hexagonal close-packed Ru, neutral native ruthenium interstitial, 36 atoms per supercell by PBEsol → largest shift of a host atom 0.365 Å
W4Se7Te (space group P3m1), neutral Se interstitial, 36-atom cell by PBE+D3(BJ) → largest shift of a host atom 1.002 Å
ordered Sn0.5GeSi1.5N4 (space group Pm), neutral native tin interstitial, 42 atoms per supercell by PBE → largest shift of a host atom 2.387 Å
LiAgCl2 (space group Pmn21), neutral H interstitial, under +0.5% of biaxial strain in the (001) plane, 32-atom cell by PBE → largest shift of a host atom 0.500 Å
CaS (space group R-3m), neutral native calcium interstitial, 32-atom supercell at +1.2% (111) epitaxial strain by PBE → largest shift of a host atom 0.456 Å
TaTi3Si4 (space group Pmmm), neutral hydrogen interstitial defect, 32 atoms per supercell by PBEsol → largest shift of a host atom 0.334 Å
hexagonal graphite (C), neutral lithium interstitial defect, 48 atoms per supercell by rVV10 → largest shift of a host atom 0.724 Å
ordered Mg0.5Zn0.5O (space group P3m1), neutral copper interstitial defect, 36 atoms per supercell by PBEsol → largest shift of a host atom 1.109 Å
Ge3N4 (space group I-43d), neutral native nitrogen interstitial, 28 atoms per supercell by PBEsol → largest shift of a host atom 0.479 Å
InGaAl2O6 (space group R3), neutral Ga interstitial, 40-atom cell by PBE → largest shift of a host atom 0.430 Å
Ge2SiC (space group Pmn21), neutral hydrogen interstitial defect, 32 atoms per supercell by PBEsol → largest shift of a host atom 1.530 Å
Mg5In (space group P-62m), neutral native indium interstitial, 36 atoms per supercell by PBEsol → largest shift of a host atom 2.607 Å
GeSi11 (space group Cm), neutral Si interstitial, 36-atom cell by PBEsol → largest shift of a host atom 0.098 Å
AgAl (space group P3m1), neutral hydrogen interstitial defect, 32 atoms per supercell by PBEsol → largest shift of a host atom 0.044 Å
Ni2B (space group I4/mcm), neutral nitrogen interstitial defect, 24 atoms per supercell by PBE → largest shift of a host atom 0.357 Å
MgInAlO4 (space group R3m), neutral copper interstitial defect, 28 atoms per supercell by PBE → largest shift of a host atom 0.608 Å